Computed values

Task: estimate the DFT (PBEsol) result for MnCoFe6Pd2Ni2 (Pm, #6) (remark: doubtful).
Answer: average distance from Fe to its 12 nearest neighbors 2.543 Å